Simulation summary

Calculations on the band of the rock of NH2 bonded to Si (mixed with the motion of the slab's own bonds; Si-N stretch of NH2 bonded to Si; 4 modes per cell) at the reacting site after the step N-H* + HfCl4 → N-HfCl3* + HCl on α-cristobalite SiO2(101) surface with 4.9 NH2/nm² (1.6 nm² surface cell) with r2SCAN+rVV10 (remark: one of several forms of this termination; the product may have lower forms) yield a participation of the named motion in the band of 61 %.
With r²SCAN, we obtain for an ordered alloy with Mn on 1 of 8 Ga sites in GaAs (F-43m) (neutral Ga7MnAs8 cell of symmetry F-43m, in tension along [111], other stresses relaxed) an ε_trans (⊥ load, ⊥ [1-10]) at ε_axial = +1% of -0.2 %, an ε_trans (⊥ load, ⊥ [1-10]) at ε_axial = +2.5% of -0.6 %, an ε_trans (⊥ load, ⊥ [1-10]) at ε_axial = +5% of -1.1 %, an ε_trans (⊥ load, ⊥ [1-10]) at ε_axial = +7.5% of -1.5 %, an ε_trans (⊥ load, ⊥ [1-10]) at ε_axial = +10% of -1.8 % and an ε_trans (⊥ load, ⊥ [1-10]) at ε_axial = +12.5% of -2.1 %.
Calculations on a Cl atom (bonded to Hf, and to Si of the surface; one of 2 alike) of intact adsorbed HfCl4 on bare 4H-SiC(11-20) (adsorbed at a surface density of 0.93 × 10¹⁴ per cm²) with HSE06 ΔSCF on r2SCAN+rVV10 geometries (remark: its lab check passed, but had no case like this) yield a Cl 2p3/2 core-level binding energy (CLBE, from the surface's pre-adsorption vacuum level, aligned to one measured peak) of 205.29 eV.
Calculations on Cu_Zn at the Se core of the 30° Shockley partial dislocation in ZnSe (F-43m) (b = (1/6)⟨112⟩, line along ⟨110⟩, gliding on (111), most stable core structure found, 16.0 Å of dislocation line per defect) with r²SCAN yield a dNN(Cu), bulk, q = -1 of 2.41 Å and a Löwdin atomic charge on Cu in the bulk (q = -1) of 0.65 e.
Calculations on CH3O on the (321) surface of molybdenum precovered with 9.0 CO species per nm² (supercell area of 1.11 nm²) with rev-vdW-DF2 (remark: the layer has a lower arrangement that the search missed; the search may have missed a lower arrangement of the layer) yield a shortest O-Mo distance (adsorbate O, surface Mo) of 2.09 Å, a carbon–hydrogen bond length in the adsorbate of 1.10 Å and a carbon–oxygen bond length in the adsorbate of 1.45 Å.
Calculations on the yttrium–tantalum complex (Y(Zr)–Ta(Zr)) in baddeleyite (ZrO2) (charge -1, spin 1/2, about C1 symmetry, nucleus: Zr with 7 O at 2.05 to 2.28 Å, 3.43 Å from the atom with the most spin) with PBEsol on HSE06 geometries (remark: hardly checked against measurements for such a metal; the isotropic part lacks core polarization) yield a b(⁹¹Zr) (axial hf coupling, A∥ = a + 2b) of 0.74 MHz.
Calculations on the band of the symmetric Ru-N stretch of N bonded to two C and two Ru (mixed with the motion of the slab's own bonds; one mode per cell) at the reacting site before the step NMe2* → NMe* + CH3* (earlier: NMe2 is adsorbed alone) on clean Ru(0001) (1.0 nm² surface cell) with r2SCAN+rVV10 (remark: such values missed their lab check in r2SCAN+rVV10) yield a harmonic frequency of 319 cm⁻¹ and a harmonic frequency with H replaced by D of 295 cm⁻¹.
With r2SCAN on HSE06 geometries, we obtain for the vacancy–zinc complex (V(N)–Zn(Al)) in wurtzite AlN (P6_3mc) (charge -1, spin 1/2, about Cs symmetry, nucleus: Al with 3 N at 1.88 to 1.91 Å, with the most spin) a spin density integrated over the atom's Voronoi cell of 0.191 electrons.
Calculations on mercury on a lattice site in diamond-cubic Ge (at the measured lattice, charge 0, spin 1, about C3v symmetry, nucleus: Ge with 4 Ge at 2.43 to 2.46 Å, 3.99 Å from the atom with the most spin, mean of 3 alike) with PBEsol on HSE06 geometries (remark: the ground state is unsure; probably depends on the cell's size; sensitive to the k-mesh) yield a spin density integrated over the atom's Voronoi cell of 0.016 electrons.
Calculations on a surface Al atom (bonded to 5 O, and to S of the adsorbate; 1.6 Å below the adsorbate-free surface's top heavy atom) beside intact adsorbed EtSH on hydroxylated α-Al2O3(1-102), with 4.1 terminal OH and 4.1 bridging OH per nm² (coverage 0.82 per nm²) with PBEsol ΔSCF on r2SCAN+rVV10 geometries (remark: its lab check passed, but had no case like this; at best metastable, as a reacted form is lower) yield a XPS chemical shift of Al 2p3/2 from the substrate component of 0.09 eV.
With DD-RSH-CAM, we obtain for Pd on In's site in InAlP2 (P-4m2) an emission linewidth at room temperature for electron capture by the 0 charge state of 0.25 eV.
Calculations on F on O's site next to Mg on Hf's site in HfO2 (Pca21) (charge 0, spin 1/2, on the O site with 3 Hf at a mean 2.10 Å, about C1 symmetry, nucleus: Mg with 6 O at 2.08 to 2.30 Å and 1 F at 2.33 Å, part of the defect, 2.1 Å from the atom with the most spin) with HSE06 (remark: this charge is never the stable one; the electron may be partly the host's own; the isotropic part lacks core polarization) yield a ²⁵Mg HFC principal component Aii (smallest in magnitude) of 2.39 MHz, a ²⁵Mg HFC principal component Aii (middle in magnitude) of 3.10 MHz and a largest-magnitude ²⁵Mg A-tensor eigenvalue of 3.12 MHz.